DFT results

Co1 Cu1 La2 Mg1 (P4/mmm) (on the lattice of MgLa2CoAg) was studied in r2SCAN, where its magnetic moment per atom equals 0.0 μB/atom.